DFT results

monoclinic SnHf₂GeO₈ (space group Pm, No. 6) by SCAN (remark: doubtful: it includes the strain energy of another functional's geometry) → HfSnO₄–HfGeO₄ mixing energy (P21/m endmembers as reference) 44.13 meV atom⁻¹